First-principles data

When Gd2Po4O11 (C2/c) is calculated with r²SCAN (remark: the magnetic order is undecided), the largest atomic moment is 6.86 μB, the magnetisation is 0.00 T and the lead of parallel spins over the best other order is -1 meV per magnetic atom.

We ran r2SCAN+rVV10 on ordered Mg0.75Cd0.25Te (#215) and found that its bulk modulus is 40 GPa.

When ordered Ga1.25Al1.75O4 (#194) is calculated with r²SCAN, the shear modulus is 82 GPa and the Young's modulus is 209 GPa.

When KBeAlAsP (#44) (temperature: 300) is calculated with Boltzmann equation in r2SCAN+rVV10, the mean lattice thermal conductivity at 300 K by the Boltzmann equation in r2SCAN is 4.48 W/(m K), the lattice thermal conductivity in r2SCAN with dispersion forces at 300 K in the worst direction is 1.66 W/(m K), the ratio of the lattice thermal conductivity in r2SCAN with dispersion forces at 300 K in the best direction to that in the worst is 3.8, the mean width of the phonons, as a share of their frequency, in r2SCAN with dispersion forces at 300 K is 2.4 % and the share of the lattice thermal conductivity that is tunnelling between modes at 300 K by the Boltzmann equation in r2SCAN is 2.76 %.

When Pt2TiO6 (#58) is calculated with r2SCAN+U, the share of the heat-carrying phonons' scattering that is by four-phonon collisions at 300 K by the Boltzmann equation in r2SCAN+U is 5.1 % and the ratio of the lattice thermal conductivity to the linear expansion at 300 K in r2SCAN+U is 4.32 MW/m.

When Hg3MoO4 (#13) is calculated with r2SCAN+rVV10, the volume is 17.2 Å³/atom.

When MoTeSe (#160) is calculated with HSE, the theoretical least direct gap is 1.70 eV and the theoretical band gap with spin-orbit coupling is 1.14 eV.

We ran r²SCAN on MnCoGe (#46) and found that its theoretical band gap is 0.00 eV.

We ran r²SCAN on TaW3O9F3 (#155) (remark: the magnetic order is undecided) and found that its magnetic moment is 0.00 μB/atom.

We ran r2SCAN+DMFT at 600 K with no U on the anions and a fixed double counting, paramagnetic, from the conductivity under 0.5 eV on NaMn2Te3 (#194) and found that its plasma energy of the conductivity under 0.5 eV by DMFT is 2.38 eV.

When Sc2IrO6 (#136) is calculated with Boltzmann equation in r2SCAN (remark: without scattering by spins), the ratio of the best direction's lattice thermal conductivity to the worst's at 300 K by the Boltzmann equation in r2SCAN is 1.06, the lattice thermal conductivity in its worst direction at 300 K by the Boltzmann equation in r2SCAN is 13.27 W/(m K) and the mean lattice thermal conductivity in r2SCAN at 300 K is 13.55 W/(m K).

We ran r²SCAN on CmO2 (111) (#225) and found that its work function is 5.74 eV.